Calculated properties

Within DFT-HSE06, MoSiGe in P3212 is found to have a calculated smallest direct gap of 0.963 eV.
Within DFT-PBEsol, potassium sodium magnesium arsenide (KNaMg2As2) in P4mm is found to have a mean electron mass of 0.12 m_e.